Simulation summary

| formula | case | method | remark | oxygen K-edge XAS onset (0.25 Mb cross-section threshold) [eV] | center of gravity of the O K-edge absorption from 528 to 548 eV [eV] | location of the 1st of 3 maxima in the O K-edge absorption cross-section [eV] | energy position of oxygen K-edge XANES peak 2 of 3 [eV] | photon energy at the 3rd of 3 O K-edge absorption maxima [eV] |
|---|---|---|---|---|---|---|---|---|
| amorphous oxide with a metal composition of In:Ga:Zn = 2:1:1 | O atom (neighbours Ga at 1.89 Å (which has 5 O), In at 2.14 Å (6 O), In at 2.18 Å (6 O), In at 2.48 Å (6 O)), sample 8, generated by quenching, no defect introduced, smeared by 1 eV, energy axis anchored to the peak position measured for ZnO | LAK with a full core hole on r²SCAN geometries | such values missed their lab check; a learned potential made the glass | 532.09 | 538.39 | 533.9 | 536.4 | 539.1 |